{"formula": "Na2Ag3Cl5 (010) surface", "sg": "C2/m", "case": "5.9 Å slab", "xc": "GGA-PBEsol", "conduction band minimum below the vacuum level [eV]": 3.40}
{"formula": "GeScSbSe2Te2", "sg": "F222", "xc": "PET-OMat-S (machine-learned potential)", "cell volume per atom [A^3/atom]": 28.6}
{"formula": "W2NiCuAl4", "sg": "P4/mmm", "xc": "GGA-PBEsol", "stiffness matrix element C33 [GPa]": 211.2, "stiffness matrix element C44 [GPa]": 71.36, "Poisson's ratio from the Hill-averaged bulk and shear moduli": 0.338}
{"formula": "Si2CGe", "sg": "P3m1", "case": "neutral silicon vacancy defect (Vac(Si)) (site 3 of 6), 36-atom supercell, elemental reference states", "xc": "LDA", "remark": "doubtful: it includes the strain energy of another functional's geometry", "defect formation enthalpy ΔHf [eV]": -1.21}
{"formula": "W2MoSi6", "sg": "Fmmm", "case": "neutral Si vacancy (next to 1 Mo, 5 Si and 4 W), 27-atom cell", "xc": "GGA-PBEsol", "average DOS within approximately ±0.4 eV of the Fermi level [states/eV per atom]": 0.355}
{"formula": "MgZnV2F10", "sg": "C2", "xc": "HSE", "remark": "doubtful: it includes the strain energy of another functional's geometry", "mixing enthalpy with respect to C2/c MgVF5 and C2/c ZnVF5 [meV/atom]": -0.207}
{"formula": "NaLiAl2Se4", "sg": "C2221", "case": "neutral aluminum vacancy defect (Vac(Al)) (site 1 of 2), 32-atom supercell, elemental reference states", "xc": "LDA", "remark": "doubtful: it includes the strain energy of another functional's geometry", "defect formation enthalpy ΔHf [eV]": 4.66}
{"formula": "zinc-blende CdSe", "sg": "F-43m", "case": "(110) surface, 8.6 Å film", "measured": "CdSe (phase not stated): ionisation energy 6.62 eV (single crystal, (110) face, 1x1 surface)", "xc": "GGA-PBEsol", "valence band maximum below the vacuum level [eV]": 5.72}